{"compound": "ordered Hf0.5Zr0.5O2", "space_group": "Pc", "system": "W on the Hf site next to Sr on the Hf site, polar orthorhombic phase, Hf and Zr in alternate (001) planes, charge -2, spin 1, about C1 symmetry, nucleus: W with 7 O at 2.00 to 2.20 Å, part of the defect and with the most spin", "method": "DFT-HSE06", "remark": "transition-metal guests' couplings missed their lab check; much of the isotropic part may be the PAW potential's error; the PAW potential made test molecules' isotropic parts too large; the orbital term is left out, and may be large; the isotropic part lacks core polarization; in a test radical the isotropic part was over 25% off the all-electron value", "¹⁸³W isotropic hyperfine coupling constant [MHz]": -182}
{"compound": "bimolecular gas-phase exchange Hf(CH3O)(CH3)3 + Al(CH3)3 → Hf(CH3)4 + Al(CH3O)(CH3)2", "method": "ωB97M-V//ωB97X-D3(BJ)", "remark": "not checked against measurements", "H(products) − H(reactants) at 298 K [kJ mol⁻¹]": 53.4, "ΔGr at 1 bar and 100 °C [kJ mol⁻¹]": 55.9, "ΔGr at 1 bar and 200 °C [kJ mol⁻¹]": 55.8, "ΔGr at 1 bar and 300 °C [kJ mol⁻¹]": 55.6, "ΔGr at 1 bar and 400 °C [kJ mol⁻¹]": 55.2}
{"compound": "gaseous ScCl2(NEt2)", "system": "name: dichloro(diethylamido)scandium", "method": "ωB97M-V//ωB97X-D3(BJ)", "remark": "not checked against measurements", "IP_vert [eV]": 8.37, "adiabatic IP [eV]": 7.82, "EA_vert [eV]": 0.28, "electron affinity (adiabatic) [eV]": 1.12, "vertical photodetachment energy of the anion [eV]": 1.37}
{"compound": "HF + HCl attack on the Si-O bond of the borosilicate glass cluster Si(OH)3-OB(OH)2, aqueous phase", "system": "extra explicit H2O: 3, etchant: 1 mol/L, preassociated, mechanism: associative", "method": "ωB97M-V/SMD//B3LYP-D4", "remark": "this method missed its lab check", "electronic energy of the product complex relative to the isolated reactants [kJ mol⁻¹]": -84.5}
{"compound": "zinc-blende BP", "space_group": "F-43m", "system": "La on the B site, defect charge +1, 1 unpaired spin, with off-site relaxation of La", "method": "DFT-PBEsol", "remark": "rough, as its electronic state depends on the k-points", "shortest La–P distance among the neighbors of La and of its initial site [angstrom]": 2.56, "lanthanum–phosphorus separation (2nd closest P atom neighbouring La or its initial position) [angstrom]": 2.56, "La–P distance for the 3rd nearest P atom among the neighbors of La and of its initial site [angstrom]": 2.59, "shortest La–B distance among the neighbors of La and of its initial site [angstrom]": 2.66, "lanthanum–boron separation (2nd closest B atom neighbouring La or its initial position) [angstrom]": 2.70, "La–P distance (4th nearest P among the neighbors of La and of its original site) [angstrom]": 2.76}
{"compound": "the aqueous cleavage of the Si-N bond of Si(NH2)(OH)2-NH2 (a cluster model of silicon nitride) by HO2⁻ (keeping its O-O bond)", "system": "3 further explicit waters, etchant at 1 mol/L, associative path", "method": "ωB97M-V/SMD//B3LYP-D4", "remark": "this method missed its lab check", "Gibbs free energy of the product complex relative to the separated reactants at 25 °C [kJ mol⁻¹]": -31.4}
{"compound": "CH2CCH2 adsorbate on delta-Ni2Si(100) indexed with b < a < c, Ni termination, precovered with Si at 7.6 nm⁻²", "system": "1.05 nm² of surface per periodic cell", "method": "rev-vdW-DF2", "remark": "this method missed its lab check on clean surfaces", "adsorbate binding energy (negative = attractive) [eV]": -2.00, "adsorption energy penalty vs. the clean surface (positive = weaker binding) [eV]": -0.25}
{"compound": "GaAs", "system": "N at an interstitial site, q = 0, C2v", "method": "RPBE at r2SCAN's lattice", "d(N–As) at the defect (64-atom host supercell, 1 k-point) [angstrom]": 1.815}
{"compound": "dissociation of adsorbed Al(CH3O)(CH3) into adsorbed Al(CH3O) and CH3 on the Al-terminated (110) surface of D0₂₃ ZrAl3", "method": "rev-vdW-DF2", "remark": "this method puts whole depositions too far uphill", "reaction energy for separately adsorbed reactants and products [eV]": 0.77}
{"compound": "the reactant complex of the gas-phase ligand exchange HfHCl3 + AlH3 → HfH2Cl2 + AlH2Cl", "system": "singlet", "method": "PBE0-D3(BJ)//ωB97X-D3(BJ)", "remark": "not checked against measurements", "relative enthalpy at 298 K (vs. separated reactants) [kJ mol⁻¹]": -161.5}
{"compound": "a-InGaZnO (In:Ga:Zn = 2:1:2)", "system": "mean spectrum of 8 random O atoms, quenched, defect-free, sample ID 6, 1 eV broadening applied, energy calibrant: measured ZnO peak", "method": "r2SCAN with a full core hole", "remark": "such values missed their lab check; a learned potential made the glass", "X-ray absorption onset E_onset at the O K edge (0.25 Mb criterion) [eV]": 531.66, "center of gravity of the O K-edge absorption from 528 to 548 eV [eV]": 538.51, "E_peak of the O K-edge absorption (single peak) [eV]": 534.3}
{"compound": "hydroxylated monoclinic ZrO2(-111), with 4.5 bridging OH per nm²", "system": "B atom (bonded to 3 Cl, and to O of the surface) of intact adsorbed BCl3, coverage 0.75 per nm²", "method": "r2SCAN ΔSCF on r2SCAN+rVV10 geometries", "remark": "its lab check passed, but had no case like this; a bond of the surface opens", "binding energy Eb of the boron 1s level with respect to the vacuum level of the surface without adsorbates (calibrated to one measured line) [eV]": 197.98}
{"compound": "rupture of the Si–N linkage of Si(CH3)2(NH2)-NHSiH3 (a molecular model of SiCN) on attack by HF together with HCl in water", "system": "extra explicit H2O: 3, etchant: 1 mol/L, preassociated, mechanism: associative", "method": "LC-ωPBE-D3(BJ)/SMD//B3LYP-D4", "remark": "this method missed its lab check; the change with temperature is unreliable; ωB97M-V's Si-N barriers are far below those from measured etch rates", "log₁₀(k_TST/s⁻¹) per bond (80 °C, [preassociated etchant] = 1 M)": 7.2}
{"compound": "loss of one H atom from adsorbed CH3C(CH)(CH3)NH2 to the W(110) surface, leaving CH3C(C)(CH3)NH2* and H*", "method": "harmonic transition-state theory on rev-vdW-DF2", "remark": "this method missed its lab check on barriers", "log10 of the forward rate coefficient in s⁻¹ at 200 °C": 11.4, "log10 of the forward rate coefficient in s⁻¹ at 300 °C": 11.8, "log10 of the forward rate coefficient in s⁻¹ at 400 °C": 12.0, "common logarithm of the rate constant of the back reaction in s⁻¹ per site, at 300 °C and unit coverages": 4.8}
{"compound": "ZrN", "space_group": "Fm-3m", "system": "under uniaxial tension along [211], all other stress components relaxed", "method": "DFT-PBEsol", "Cauchy stress at 1% tensile strain [GPa]": 3.54, "Cauchy stress at 2.5% tensile strain [GPa]": 8.72, "Cauchy stress at 5% tensile strain [GPa]": 16.8, "Cauchy stress at 7.5% tensile strain [GPa]": 24.1, "Cauchy stress at 10% tensile strain [GPa]": 30.0, "Cauchy stress at 12.5% tensile strain [GPa]": 34.2}
{"compound": "bulk AlN (P63mc) in which tellurium occupies 2.78% of the nitrogen positions (impurity density 1.3×10²¹ cm⁻³)", "system": "neutral dopants in periodic images, cell of undoped host at r2SCAN, Cs, no SOC", "method": "DFT-r2SCAN", "remark": "not checked against measurements; the valence band edge is ill-defined", "calculated first moment of the lowest majority-spin in-gap impurity band above the VBM [eV]": 0.55, "calculated bottom of the lowest in-gap impurity band (majority spin) above the VBM [eV]": 0.16, "calculated upper band edge of the lowest majority-channel dopant band within the bandgap, referenced to the VBM [eV]": 1.00, "electron occupancy of the lowest spin-up (majority) impurity band in the gap [%]": 100, "localization on Te of the lowest majority-spin impurity band in the gap [%]": 41, "localisation on the atoms neighbouring Te of the lowest majority-spin in-gap impurity band [%]": 7}
{"compound": "Si2N2O", "space_group": "Cmc2_1", "system": "interstitial Ca (Ca(i)) diffusion, path: the lowest for long-range travel along one line, charge +2", "method": "DFT-HSE06", "remark": "not checked against measurements", "Em [eV]": 1.01, "activation volume for migration (positive when the barrier increases with pressure) [Å^3]": 2.9, "∂Em/∂ε_biax in the (001) plane, tensile strain positive [meV/%]": -36, "change in migration barrier per unit tensile strain, uniaxial stress along [100] [meV/%]": 26}
{"compound": "gaseous BrF3", "system": "name: bromine trifluoride", "method": "binary-encounter-Bethe (BEB) theory on G0W0 levels//ωB97X-D3(BJ)", "remark": "this method missed its lab check", "maximum total EI cross section [Å²]": 7.13}
{"compound": "ZnTe", "system": "Sn on the Te site, -2 charge state, 1 × 10²⁰ defects per cm³, at 300 K within the relaxation time approximation, excluding scattering by free carriers", "method": "PBEsol (partly with r2SCAN force constants) + T-matrix and Boltzmann transport", "remark": "the same calculation in r2SCAN missed its lab check on dopants that give free carriers; the defect's scattering is probably a little low; the change in the bonds probably reaches beyond the atoms calculated", "cut-off frequency below which phonon modes account for 50% of the lattice heat conduction [THz]": 0.88, "MFP at the 50% point of the phonon thermal conductivity accumulation function [nm]": 500}
{"compound": "Sc at the Σ17 (530)[001] symmetrical tilt grain boundary in body-centred cubic Mo", "system": "Mo substitutional site, 3.0 Å off the boundary plane, 1 solute/0.87 nm²", "method": "DFT-r2SCAN", "remark": "this method missed its lab check", "segregation energy from substitutional solution in bulk molybdenum (negative when the solute is bound) [eV]": -0.25}
{"compound": "the reaction IrCl(CO)3* → IrCl(CO)2* + CO* on Si-terminated IrSi(011) (axes b < a < c) precovered with 19.1 Ir per nm²", "system": "1.57 nm² cell", "method": "harmonic transition-state theory on r2SCAN+rVV10//rev-vdW-DF2", "remark": "the same calculation in rev-vdW-DF2 missed its lab check on clean surfaces' barriers; an adsorbed state may be short-lived; it may split as it lands; may be too fast, as any rise to the separated fragments isn't counted", "log10 of the forward rate coefficient in s⁻¹ at 200 °C": 12.7, "log10 of the forward rate coefficient in s⁻¹ at 300 °C": 12.7, "log10 of the forward rate coefficient in s⁻¹ at 400 °C": 12.7}
{"compound": "amorphous oxide of Ga and Zn in the atomic ratio 2:1", "system": "Ga atom (bonded to 4 O; 3.29 Å from the defect) at an O vacancy holding two H (charge +2; as one H on metal and a hydroxyl; the missing O was bonded to 2 Ga and 2 Zn; nearest metals Ga at 1.9 Å, Zn at 1.9 Å, Ga at 2.4 Å, Zn at 2.5 Å and Zn at 3.3 Å)", "method": "HSE06 on r2SCAN geometries", "remark": "such values missed their lab check; a learned potential made the glass", "⁷¹Ga QCC (C_Q) [MHz]": 30.8}
{"compound": "a-InGaZnO (In:Ga:Zn = 3:2:1)", "system": "In atom (bonded to 6 O at 2.08 to 2.65 Å), undefected host, quenched structure no. 6", "method": "HSE06 on r2SCAN geometries", "remark": "such values missed their lab check, which had only other elements; a learned potential made the glass; the sign means little, as η is near 1", "¹¹⁵In NQCC (C_Q) [MHz]": 145}
{"compound": "Ti2N", "space_group": "P4_2/mnm", "system": "dissolved Ir, chemical potentials bounded by the elemental phases or spontaneous vacancy formation, competing compounds not considered", "method": "optB86b-vdW on r2SCAN geometries", "remark": "the same calculation in r2SCAN missed its lab check", "activation energy for Ti-vacancy-mediated diffusion at equilibrium under Ti-rich conditions, referenced to the most stable site [eV]": 5.61, "Q (V_Ti mechanism, equilibrium, N-rich, from the most stable site) [eV]": 3.43}
{"compound": "gas-phase reaction Ti(OMe)4 → Ti(OMe)3 + OMe", "method": "a collision-limit estimate on r2SCAN-D4//PBE0-D3(BJ)", "remark": "not checked against measurements", "upper-limit estimate of log10(k∞ / s⁻¹) at T = 200 °C": -23.7, "upper-limit estimate of log10(k∞ / s⁻¹) at T = 300 °C": -16.1, "upper-limit estimate of log10(k∞ / s⁻¹) at T = 400 °C": -10.8}
{"compound": "lone Sn ad-atom directly on InAs(110), with no layer in between", "method": "transition-state theory on HSE06//r2SCAN+rVV10 with r2SCAN+rVV10's prefactor", "remark": "the same calculation in r2SCAN+rVV10 missed its lab check on barriers; the adatom is metastable, as it's lower once it enters or rearranges the surface", "hopping rate per path in the second easiest direction at 25 °C [s⁻¹]": 0.029, "hopping rate per path in the second easiest direction at 100 °C [s⁻¹]": 17, "hopping rate per path in the second easiest direction at 250 °C [s⁻¹]": 23000, "hopping rate per path in the second easiest direction at 400 °C [s⁻¹]": 1.3e+06}
{"compound": "amorphous oxide of Ga and Zn in the atomic ratio 5:1", "system": "O atom (neighbours Ga at 1.79 Å (which has 3 O), Ga at 2.02 Å (5 O), Ga at 2.16 Å (5 O); 3.0 Å from the defect) at an O vacancy (charge +1; the missing O was bonded to 3 Ga; nearest metals Ga at 1.5 Å, Ga at 1.7 Å, Ga at 3.0 Å, Ga at 3.2 Å and Ga at 3.6 Å)", "method": "LAK on r2SCAN geometries", "remark": "not checked against measurements; a learned potential made the glass; this form is never the stable one in HSE06", "¹⁷O isotropic hfcc [MHz]": -30.5, "smallest-magnitude principal component of the oxygen-17 hyperfine interaction [MHz]": -14.9, "intermediate-magnitude ¹⁷O A-tensor principal component [MHz]": -16.4, "¹⁷O hyperfine tensor eigenvalue of greatest magnitude [MHz]": -60.3}
{"compound": "interstitial H in amorphous In-Hf-O with an In/Hf atomic ratio of 5/1", "system": "model 5 (155 atoms/cell), Fermi level at EC, reservoir ½H2", "method": "DFT-r2SCAN", "remark": "a learned potential made the glass; the activation energy is too high, to judge by measurements on In-Ga-Zn oxides", "E_f + Em (lowest formation energy, long-range migration barrier), q = +1 [eV]": 0.07}
{"compound": "V_O at the 180° (010) domain wall in orthorhombic Pca2_1 HfO2", "system": "defect of charge +1 at the 4-coordinated O site (0.25, 0.25, 0.25) in paraelectric parent coordinates, one per 53 Å² of wall, tetragonal pattern unreversed, polar layers unshifted, oxygen staying within its cation tetrahedron as the wall advances", "method": "r2SCAN+rVV10", "remark": "not checked against measurements", "activation energy for motion of an equal area of pristine domain wall [eV]": 0.264}
{"compound": "polar orthorhombic (Pca21) ZrO2 with Ba on 6.25% of the cation sites and Ta on 12.5% of the cation sites", "system": "stress-free, one quasi-random Zr26Ta4Ba2O64 cell, uniform polarization reversal with oxygen crossing the cation planes, through Pbcm", "method": "r2SCAN+rVV10", "remark": "this method missed its lab check; real films switch at far lower fields", "intrinsic coercive field from the maximum slope of the switching path, forward [MV/cm]": 12.2, "intrinsic Ec from the steepest slope of the path (backward) [MV/cm]": 14.4}
{"compound": "gallium diffusion along the coincidence-site-lattice interface between copper (111) and nitrogen-terminated TiN(111)", "system": "near-coincidence 4:3 cell, rotated through 30°, TiN layer under -2.4% and -2.4% in-plane strain", "method": "DFT-r2SCAN", "remark": "this method missed its lab check; an idealized interface", "segregation energy from the energetically most favorable site in bulk copper (negative if exothermic) [eV]": 0.02}
{"compound": "[Cd(CH2N5)(H2O)5]⁺(aq) = [Cd(CH2N5)(OH)(H2O)4](aq) + H⁺(aq)", "system": "ligand, in any protonation state: 5-aminotetrazolate", "method": "ωB97M-V/SMD//B3LYP-D4 with 12 explicit outer waters", "remark": "this method missed its lab check; the method's mean absolute error on like measurements is 1.6 log units", "pKa value at 25 °C": 9.4, "standard Gibbs free energy of reaction at 25 °C [kJ mol⁻¹]": 53.4}